First-principles data

Compound; Symmetry; Theory; Enthalpy of formation [eV/atom]
ordered Mg0.5Zn0.5O; P3m1; GGA-PBEsol; -2.07
tungsten molybdenum aluminum silicide W2MoAl2Si4; C222; r²SCAN; -0.33